Simulation summary

Crystal & Space group & Functional & Absorption cross section per unit volume of a small sphere in water from 400 to 700 nm [μm²/μm³] & Absorption cross section per unit volume of a small sphere in water from 700 to 1350 nm [μm²/μm³] \\
\hline
CaLa₃Rh₈ & No. 160 & r2SCAN & 14 & 3.2 \\
Ca₃Pd₂Ag & No. 123 & r2SCAN & 42 & 3.3 \\
CaPt₃O₄ & No. 223 & r2SCAN & 18 & 8.0 \\
Ru₂HfAl & No. 123 & r2SCAN & 8.9 & 9.3 \\